Mg₄SSe₂Te (space group Pmm2, #25) was studied in HSE06, where its density equals 3.183 g/cm³, its average nearest-neighbor distance equals 2.571 angstrom, its lattice parameter along the a axis equals 4.260 angstrom, its lattice parameter b equals 4.262 angstrom, its c equals 11.92 angstrom and its avg. NN distance at the Mg site (4 neighbors) equals 2.603 angstrom.
Within SG4, Cd₂Pb₂AsP₂Sb (space group C2, #5) is found to have an electronic DOS in a window of about ±0.2 eV centered on the Fermi energy of 0.063 states/eV per atom.
Within optPBE-vdW, Na₂ScInBr₆ (space group R3, #146) is found to have an electron band mass of 2.53 m_e.
AuSn₂ (space group R3̄m, #166) was studied in r²SCAN, where its lowest q = 0 optical phonon frequency ν_opt (minus sign if imaginary) equals 89.17 cm⁻¹.
Pd₄AgGaP (space group P4/mmm, #123) was studied in r2SCAN-L, where its electronic DOS in a window of about ±0.2 eV centered on the Fermi energy equals 0.429 states/eV per atom.
Within HSE06, Cu₂HgBrCl₂I (space group P1, #1) (-0.8% biaxial strain in the (001) plane) is found to have a lattice parameter along the a axis of 5.848 angstrom, a lattice parameter b of 5.899 angstrom, a c of 6.898 angstrom, a density of 5.059 g/cm³, an average nearest-neighbor distance of 2.439 angstrom and a min. Cl–1NN distance of 2.325 angstrom.
Within PET-MAD-S 1.6 (machine-learned potential), hexagonal HfB₂ (+2.25% biaxial strain in the (10-10) plane, other dimensions held) is found to have a strain energy E_s of 14.59 meV per atom and an avg. in-plane stress (+ = tension) of 10.05 GPa.
ScAsO₄ (space group P2/c, #13) was studied in r²SCAN, where its directionally averaged hole effective mass (harmonic mean) equals 2.838 m_e.
In experiments on unstrained Cu2HgGeS4 (high-temperature orthorhombic, Pmn21), the band gap is 1.6 eV. stannite-type Cu₂HgGeS₄ (-1% biaxial strain in the (110) plane) was studied in PBE0, where its theoretical smallest valence-to-conduction band gap at the same k-point equals 1.766 eV.
Within PBEsol, MoCuAl₂ (space group P4/mmm, #123) is found to have a compression modulus of 162 GPa.
Within r²SCAN, Bi₂O₂Te (space group I4/mmm, #139) (+2% uniaxial strain along [001]) is found to have a mean transverse normal strain of -0.410 %.
Ba₂PtCuN (space group P4/mmm, #123) was studied in HSE06 (remark: doubtful: it includes the strain energy of another functional's geometry), where its formation enthalpy equals -0.39 eV per atom.
Within HISS, Fe2CoIr6 (space group P-31m) is found to have an electronic DOS in a window of about ±0.4 eV centered on the Fermi energy of 0.482 states/eV per atom, a spin polarization ratio near the Fermi energy of 7.69 %, a largest normal-mode wavenumber at the simulation cell's Brillouin-zone center of 308.4 cm⁻¹ and a maximum site-projected spin moment of 3.648 Bohr magnetons.
Within r²SCAN, NaCl-type MgSe (-1.2% uniaxial strain along [001]) is found to have a strain energy E_s of 1.065 meV per atom and a stress along the uniaxial loading direction (positive for tension) of -1.395 GPa.
Within r2SCAN+SOC, Nb₂Se (space group P4/nmm, #129) is found to have an electronic DOS in a window of about ±0.4 eV centered on the Fermi energy of 0.539 states/eV per atom.
MnP-type ZrTe was studied in PBEsol (remark: without LO-TO splitting), where its top zone-centre optical mode equals 213 cm⁻¹.